| Compound | Case | Theory | Remark | log₁₀ of the second-order rate constant (cm³ molecule⁻¹ s⁻¹) in the infinite-pressure limit at 100 °C | log₁₀ of the second-order rate constant (cm³ molecule⁻¹ s⁻¹) in the infinite-pressure limit at 200 °C | log₁₀ of the second-order rate constant (cm³ molecule⁻¹ s⁻¹) in the infinite-pressure limit at 300 °C | log₁₀ of the second-order rate constant (cm³ molecule⁻¹ s⁻¹) in the infinite-pressure limit at 400 °C |
|---|---|---|---|---|---|---|---|
| gas-phase abstraction SiH(N(CH3)2)3 + H → SiH(N(CH2)(CH3))(N(CH3)2)2 + H2 | - | transition-state theory with Eckart tunneling on PBE0-D3(BJ)//ωB97X-D3(BJ) | - | -10.7 | -10.6 | -10.5 | -10.4 |
| gas-phase reaction between CuI and SiCl2 yielding the insertion product Cu(SiCl2I) | - | transition-state theory with Eckart tunneling on ωB97M-V//ωB97X-D3(BJ) | this method missed its lab check on rates; in ωB97M-V at 300 °C it's limited by collisions, so only an upper bound; overstated, as the saddle lies below the reactants; may be far slower at low pressure | -9.6 | -9.5 | -9.5 | -9.4 |
| bimolecular gas-phase addition step CH3OH + OsO4 → OsO3(CH3O)(OH) | - | transition-state theory with Eckart tunneling on PBE0-D3(BJ)//ωB97X-D3(BJ) | not checked against measurements; may be far slower at low pressure | -26.6 | -23.9 | -22.1 | -20.8 |
| gas-phase reaction SiH2I2 + CH3C(O)OH → SiH2IOC(CH3)(O) + HI | - | transition-state theory with Eckart tunneling on PW6B95-D3(BJ)//ωB97X-D3(BJ) | the same calculation in ωB97M-V missed its lab check on rates | -22.0 | -20.5 | -19.6 | -18.9 |
| SnCl2 + GeH3 → SnCl + GeH3Cl (abstraction, gas phase) | - | transition-state theory with Eckart tunneling on PBE0-D3(BJ)//ωB97X-D3(BJ) | overstated, as the saddle lies below the reactants | -11.3 | -11.8 | -12.1 | -12.3 |
| gas-phase protolysis NbCp(CO)4 + CH3OH → Nb(CH3O)(CO)4 + CpH | - | transition-state theory with Eckart tunneling on r2SCAN-D4//ωB97X-D3(BJ) | the same calculation in ωB97M-V missed its lab check on rates | -27.7 | -25.0 | -23.1 | -21.8 |
| gas-phase abstraction by CH3 from Rh(N,N'-dimethylacetamidinate)(CO)2, giving Rh(CH3NC(CH3)NCH2)(CO)2 + CH4 | Me-amd: N,N'-dimethylacetamidinate | transition-state theory with Eckart tunneling on r2SCAN-D4//ωB97X-D3(BJ) | not checked against measurements | -14.8 | -14.5 | -14.3 | -14.1 |
| gas-phase reaction WCl2F3 + HF → WClF4 + HCl | - | transition-state theory with Eckart tunneling on PBE0-D3(BJ)//ωB97X-D3(BJ) | the same calculation in ωB97M-V missed its lab check on rates; overstated, as the saddle lies below the reactants; strong spin-orbit coupling is left out | -11.6 | -12.0 | -12.3 | -12.4 |